DFT results

DFT (r2SCAN) predicts that NbMoO<sub>2</sub>(PO<sub>4</sub>)<sub>2</sub> (space group #75) has a crystallographic density D<sub>x</sub> of 4.12 g/cm³, an energy above the lowest-energy combination of other phases of 12 meV/atom and an E<sub>coh</sub> of 5.83 eV atom⁻¹.